Calculated properties

When the Σ73 (1 1 12)[1-10] symmetric tilt grain boundary in bcc Mo is calculated with PBEsol (remark: the same calculation in r2SCAN missed its lab check; may depend on the cell's size), the excess energy of the grain boundary per unit area is 1.596 J m-2.
When NaCl-type MgO with 4 Be substituted for Mg per 16 formula units (-2% equibiaxial strain in the (111) film plane, single quasirandom cell in space group P1, a ≤ b ≤ c in the pseudocubic frame) is calculated with r2SCAN+rVV10 (remark: this method missed its lab check; for one orientation of the dopants; r2SCAN+rVV10 missed a lab check of how strain shifts anatase's soft mode), the soft TO mode frequency for E ∥ a is 423 cm^-1, the soft-mode frequency (E ∥ b) is 423 cm^-1, the soft-mode wavenumber along c is 437 cm^-1, the relative contribution of the soft mode to the lattice dielectric constant along a is 0.06, the relative weight of the soft mode in the phonon part of the permittivity (E ∥ b) is 0.17 and the c-axis soft-mode contribution normalized to the c-axis ionic dielectric constant is 0.17.